Simulation summary

pristine TiN (100) facet, surface Ti atom (bonded to 5 N, and to Cl of the adsorbate; 0.1 Å above the adsorbate-free surface's top heavy atom; one of 2 alike) beside the adsorbed product of the step TiCl3* → TiCl2* + Cl* (earlier: TiCl4 dissociates at its bond to Cl), areal coverage of 0.86 per square nanometer / r2SCAN+rVV10 (remark: the product may have lower forms) / shortest bond length Ti-N 2.10 Å / longest bond length Ti-N 2.22 Å / bond length Ti-Cl (to the adsorbate) 2.31 Å